| formula | space group | functional | mean electron effective mass [m_e] |
|---|---|---|---|
| Cu2SiCl6 | R3 | r2SCAN+D3(BJ) | 0.59 |